amorphous InGaZnO4 with 6.9 OH per nm², surface Zn atom (bonded to 4 O; 3.5 Å below the adsorbate-free surface's top heavy atom; one of 2 alike) beside reacted AlEt3 (split into C4H10Al (on O) and C2H5 (on Ga)), coverage 0.86 per nm²; r²SCAN+rVV10 (remark: one small patch, and a learned potential made the glass; the surface is metastable, as it has a lower form; other products may be lower); shortest bond length Zn-O: 1.85 Å; longest bond length Zn-O: 2.10 Å
hydroxylated wurtzite ZnO(0001), with 5.6 bridging OH per nm², surface Zn atom (bonded to 4 O; 1.3 Å below the adsorbate-free surface's top heavy atom; one of 3 alike) beside the adsorbed product of the step OH* + EtSH → SEt* + H2O, coverage 0.92 per nm²; r²SCAN+rVV10 (remark: the slab has an unscreened polarization field; the product may have lower forms); shortest bond length Zn-O: 1.95 Å; longest bond length Zn-O: 2.08 Å